Simulation summary

compound  symmetry  theory  result
TiMn₂Tl₂Se₄  C2/m  r2SCAN  nearest-neighbour bond length d(Mn–Se) 2.45 Å; nearest-neighbour bond length d(Ti–Se) 2.72 Å; nearest-neighbour bond length d(Tl–Se) 3.36 Å
Zn₈Cu₃La₃  Immm  r2SCAN  shear modulus of elasticity 25.0 GPa; elastic modulus 67.5 GPa; Poisson's coefficient ν 0.35; density 7.23 g cm⁻³; bulk modulus 74.4 GPa; universal anisotropic index 0.90
RuTiSr₂O₆  Fm3̄m  r2SCAN  calculated width of the forbidden gap in the insulating spin sub-band 2.06 eV
WNiMg₂O₆  P2₁/c  r²SCAN+U  maximum spin moment within an atomic sphere 1.68 Bohr magnetons; altermagnetic stabilisation energy, min E_other − min EAM -5.7 meV per magnetic atom
LaBa₅Se₆  C2/m  r²SCAN+rVV10  principal component of the electric field gradient at the lanthanum site 0.27 ×10²¹ V/m²; EFG asymmetry parameter η at the La site 0.48; La quadrupolar coupling magnitude 1.36 MHz; highest zero-field quadrupole resonance frequency of the La nuclei 0.284 MHz
Cr₄ZrSc  I4̄m2  r2SCAN  Fermi-level density of states 1.08 per eV per atom
Sr2ScRh4Sn3  P-4m2  r2SCAN  real part of the dielectric function at 633 nm 1.6; imaginary part of the dielectric function at 633 nm 14
Au₄Ag₄Mg  I4/mmm  r2SCAN  number of electrons in occupied 4d states per Ag atom 9.9; occupied Ag 4d band center relative to the Fermi level -4.88 eV; number of electrons in occupied 5d states per Au atom 9.8; occupied Au 5d band center relative to the Fermi level -4.40 eV